Computed values

c-BN, diffusion of interstitial Ag, path: the lowest for long-range travel, charge +1 | PBEsol (remark: not checked against measurements) | minimum eigenvalue of ΔPij = Pij(saddle) − ⟨Pij(ground state)⟩, averaged over orientations, P being the elastic dipole tensor (positive for expansion) -22.4 eV | middle eigenvalue of ΔP = P_saddle − ⟨P_ground state⟩, with ⟨ ⟩ the average over orientations (positive for lattice expansion) 7.3 eV | largest eigenvalue of ΔPij = Pij(saddle) − ⟨Pij(ground state)⟩ averaged over orientations (positive for lattice expansion) 36.3 eV